TaVGe [I4/mmm] was studied in HSE06 hybrid DFT (remark: doubtful: it includes the strain energy of another functional's geometry), where its energy relative to the P4/nmm structure equals 13.00 meV/atom.

Within HSE06 hybrid DFT, NbNiGe [P-62m] (remark: doubtful: it includes the strain energy of another functional's geometry) is found to have an energy relative to the P4/nmm structure of 15.99 meV/atom.

Within rev-vdW-DF2, hexagonal FLuSe [P-6m2] is found to have an energy relative to the P4/nmm structure of 16.78 meV/atom.